Computed values

With r²SCAN+SOC, we obtain for triclinic Y9ZrIn6 (P1) (pair in the far arrangement) a density of states within about 0.4 eV of the Fermi energy of 0.850 states/eV per atom.

Calculations on orthorhombic TaFeAs (Pnma) with N12 yield a density of states within about 0.4 eV of the Fermi energy of 0.572 states/eV per atom.

Calculations on neutral Ru on the Nb site in tetragonal YNb2Ru3 (P4/mmm) (24-atom supercell) with DFT-PBEsol yield a density of states within about 0.4 eV of the Fermi energy of 0.858 states/eV per atom.

With DFT (r2SCAN), we obtain for an In-on-Ge substitution in tetragonal Hf2PdGe2 (P4/mbm) (1 out of 12) a density of states within about 0.4 eV of the Fermi energy of 0.390 states/eV per atom.

Calculations on rhombohedral Ti7Al6 (R-3m) with hybrid DFT (HSE06) yield a density of states within about 0.4 eV of the Fermi energy of 0.484 states/eV per atom.

With hybrid DFT (HSE06), we obtain for an Al-on-Ni substitution in rhombohedral trinickel carbide (dopant: Al, 16.7%) a density of states within about 0.4 eV of the Fermi energy of 0.254 states/eV per atom.

With r²SCAN+D3(BJ), we obtain for a neutral In-site vacancy (10-fold site) in trigonal Sr2Ag3In6 (P31m) (33-atom supercell) a density of states within about 0.4 eV of the Fermi energy of 0.433 states/eV per atom.

Calculations on hexagonal LaCo3Ga2 (P6/mmm) with hybrid DFT (HSE06) yield a density of states within about 0.4 eV of the Fermi energy of 0.414 states/eV per atom, a spin polarization around the Fermi energy of -18.81 % and a largest local spin magnetic moment μ_spin of 1.950 μB.

Calculations on neutral Se on the Ag site in monoclinic AgSbSe3 (C2/m) (30-atom supercell) with hybrid DFT (HSE06) yield a density of states within about 0.4 eV of the Fermi energy of 0.348 states/eV per atom.

With DFT-PBEsol, we obtain for a neutral Hf-site vacancy in monoclinic HfZr2TiN4 (C2/m) (32-atom supercell) a density of states within about 0.4 eV of the Fermi energy of 0.293 states/eV per atom.

With DFT-PBEsol, we obtain for an As-on-Pd substitution (site 2 of 2) in Ni3Ti-type TiPd3 (1 out of 36) (remark: doubtful: the average over energy may be far from the value at the Fermi level itself, and can even change the other way) a density of states within about 0.4 eV of the Fermi energy of 0.684 states/eV per atom.

With r²SCAN+rVV10, we obtain for tetragonal ordered Hf0.6Zr0.4C (I4/mmm) a density of states within about 0.4 eV of the Fermi energy of 0.131 states/eV per atom.

With DFT-PBEsol, we obtain for an Au-on-Ni substitution in hexagonal CoPd2Ni (P-6m2) (1 out of 9) a density of states within about 0.4 eV of the Fermi energy of 1.273 states/eV per atom, a spin polarization around the Fermi energy of -69.33 %, a total spin magnetic moment of the cell of 29.75 μB and a largest local spin magnetic moment μ_spin of 2.037 μB.

Calculations on a neutral In vacancy (12-fold site) in Sc2IrPtIn4 (Amm2) (24-atom cell) with rMS-RPBEl yield a density of states within about 0.4 eV of the Fermi energy of 0.510 states/eV per atom.

Calculations on Se substituting for O (4-fold site) in orthorhombic LaTiO3 (Pnma) (1 in 24) with hybrid DFT (HSE06) yield a density of states within about 0.4 eV of the Fermi energy of 0.334 states/eV per atom.

With r²SCAN+SOC, we obtain for neutral Pd on the Zr site in orthorhombic ZrPdSb (Pnma) (24-atom supercell) a density of states within about 0.4 eV of the Fermi energy of 0.437 states/eV per atom.